Simulation summary

DFT-PBEsol predicts that the band of the Ru-C stretch of CH bonded to two C and Ru (one mode per cell) at the reacting site after the step O-H* + RuCp2 → O-Ru(C5H5)* + CpH on SiO2(101) (α-cristobalite, 4.9 single silanols/nm²) (1.6 nm² cell) (remark: not checked against measurements; the product may have lower forms; less sure, as it couples to atoms that were held; rough, from few k-points) has a per-cell infrared absorption intensity summed over x and y in the surface plane of 3.4 km/mol.

DFT-PBEsol gives the band of the scissor of BH2 bonded to two Si (one mode per cell) at the reacting site after the step BH3(g) + H* → BH2* + H2(g) (at a surface Si atom) on H-covered Si(001)-2×1 (2.4 nm² cell) (remark: not checked against measurements; the product may have lower forms; rough, from few k-points) a per-cell infrared absorption intensity summed over x and y in the surface plane of 25 km/mol.